First-principles data

When La2CH2 (space group I-4m2) is calculated with rev-vdW-DF2, the calculated band gap is 0.00 eV.

We ran GGA-PBE on WMo3O12 (space group Pm) (+3% equibiaxial strain in (001)) and found that its calculated band gap is 1.71 eV.

When pyrochlore bismuth ruthenate (+1% equibiaxial strain in (001), other strain components zero) is calculated with RPBE, the calculated band gap is 0.00 eV.

We ran r²SCAN on Sc5YN6 (space group P2/m) and found that its calculated band gap is 0.32 eV.

When LaYRu6Si4 (space group Pmmm) (-2% equibiaxial strain in (010)) is calculated with GGA-PBEsol, the calculated band gap is 0.00 eV.

We ran LAK on PbSnTe2 (space group Pmma) (+1% equibiaxial strain in (001)) and found that its calculated band gap is 0.00 eV.

When LaSi2 (lanthanum disilicide) (space group P4_132) (lattice fixed to that of SrSi2) is calculated with GGA-PBEsol, the calculated band gap is 0.00 eV. Experiment gives unstrained LaSi2 (tetragonal, I41/amd) a band gap of 0 eV (a metal, no gap).

When fluorite-type cobalt disilicide (space group Fm-3m) (uniaxial strain ε = -1.5% along [110]) is calculated with r²SCAN, the calculated band gap is 0.00 eV.